Simulation summary

1. ZrTi2Si3O12 (P1): r2SCAN meta-GGA (remark: doubtful) hole effective mass (harmonic mean over directions) 3.175 m_e
2. Na2MgPb (P63/mmc), (10-10) surface, 8.9 Å film: DFT (PBE) work function Φ 3.08 eV